## Mg3VO4 in P2/c, -3.6% biaxial strain in the (100) plane, other dimensions held
r²SCAN results
lowest optical phonon at the zone centre (negative if imaginary): 208.3 cm⁻¹

## platinum dioxide (PtO2) in P-3m1, constrained to the NiO2 lattice
LDA results
remark: doubtful: it relaxed to a cell whose proportions differ from the given one's by over 8%
lowest optical phonon at the zone centre (negative if imaginary): 603.2 cm⁻¹